First-principles data

Ag3 Co1 Ni4 [Cmmm]; PBEsol (remark: doubtful: the cell and its end members may not have kept one structure); enthalpy of mixing ΔH$_{mix}$ from the Cmmm end members Ni$_5$Ag$_3$ and Co$_5$Ag$_3$ -9.721 meV per atom